Within r2SCAN meta-GGA, LaGa₂ on a GaN (0001) substrate is found to have an interface energy of 1.14 J/m2. a Ga₀.₈Si₀.₂O₁.₃₇N₀.₁₅/GaN stack was studied in r²SCAN with hybrid band edges (remark: a learned potential made the glass; this method failed a lab check: barrier for electrons), where its CBO (Ga₀.₈Si₀.₂O₁.₃₇N₀.₁₅ minus GaN) equals 1.248 eV. Within r²SCAN+rVV10, a film of Mn₂Au (001) on Co₂MnSi (110) is found to have a W_sep of 3.00 J/m2, a shortest nearest-neighbour distance across the interface of 2.31 Å and a work function of Mn₂Au minus that of Co₂MnSi of -0.85 eV. amorphous La0.9Lu0.1O0.91N0.39 on GaP was studied in dielectric-dependent PBE0 (remark: a learned potential made the glass; this method failed its lab check), where its theoretical E_g,ins equals 3.123 eV. Within r²SCAN+rVV10, Ir(111) on MgSiN2(100) (β-NaFeO2 structure) (remark: this method failed its lab check) is found to have a W_sep of 2.58 J/m2, a metal–substrate work of adhesion W_a (not exceeding 2σ_metal) of 2.58 J/m2 and an equilibrium contact angle of 96 deg. SrZrO3/BaSn0.75Ge0.25O3 on SrZrO3(001) was studied in a dielectric-dependent hybrid+SOC, where its valence band offset ΔE_v (positive if lower in BaSn₀.₇₅Ge₀.₂₅O₃) equals -0.225 eV, its theoretical band gap of SrZrO₃ equals 5.925 eV and its theoretical band gap of BaSn₀.₇₅Ge₀.₂₅O₃ equals 2.372 eV. Within r²SCAN+rVV10, FeB-structured TiSi (210) covered by Au (111) is found to have a W_sep of 2.25 J/m2, a metal–substrate work of adhesion W_a (not exceeding 2σ_metal) of 2.25 J/m2, an equilibrium contact angle of 33 deg and a film–substrate separation of 1.98 Å. Within r²SCAN+rVV10, a film of cubic GaN (110) on Te₂O₅ (001) is found to have a W_sep of 1.36 J/m2, a shortest nearest-neighbour distance across the interface of 1.87 Å and an interface dipole (ID) of -0.40 eV. Within r²SCAN+rVV10, S-terminated 211 MAX-structured Ti₂SC (0001) covered by Pt (111) is found to have a film–substrate separation of 2.25 Å. crystalline Hf3ScN4 on amorphous ZrO2 with 2 O/nm² between them was studied in r2SCAN meta-GGA (remark: a learned potential made the glass), where its Φ_m,vac (separated metal slab) equals 4.797 eV and its ideal work of separation with unrelaxed surfaces equals 4.945 J/m2. Within r²SCAN+rVV10, a film of ScPt₃ (100) on Ce₂N₂Se (011̄1) (remark: this method failed a lab check: work of separation) is found to have a W_sep of 2.12 J/m2. Within r²SCAN+rVV10 with HSE06 band edges, the B₆P (101̄1)/NiO (100) heterointerface is found to have a valence band offset ΔE_v (positive if lower in NiO) of -0.21 eV and a conduction band offset ΔE_c (positive if lower in NiO) of -1.63 eV.